* LiBC (lithium borocarbide) in P$\bar{6}$m2: r2SCAN theoretical density 2.15 g cm⁻³, energy relative to the most stable decomposition products 18 meV atom⁻¹, cohesion energy 5.55 eV per atom, DOS at E$_F$ 0.04 per eV per atom
* BaZn$_2$As$_2$O$_8$ in R$\bar{3}$: PBEsol K$_0$ 64 GPa
* ScZr3C3Br2 in P2/c: r2SCAN theoretical density 5.55 g cm⁻³, energy relative to the most stable decomposition products -2 meV atom⁻¹, cohesion energy 6.46 eV per atom, DOS at E$_F$ 0.10 per eV per atom
* Sc$_8$CsTe$_{10}$ in P$\bar{3}$: r2SCAN (remark: the magnetic order is undecided) largest atomic magnetic moment 0.17 μB, saturation magnetic polarisation J$_s$ 0.01 T, magnitude of the spin polarization at the Fermi level 9 %, min(E$_{non}$-FM) − E$_{FM}$ -1 meV per magnetic atom